SrCaZnTeO6 in Cm | HLE16 | computed direct gap E_g,dir 2.350 eV